Computed values

According to r²SCAN+U, BiNiO(AsO4) (space group P-1, triclinic) has an As–O nearest-neighbor distance of 1.68 angstrom, a Ni–O nearest-neighbor distance of 2.04 angstrom and a Bi–O nearest-neighbor distance of 2.11 angstrom.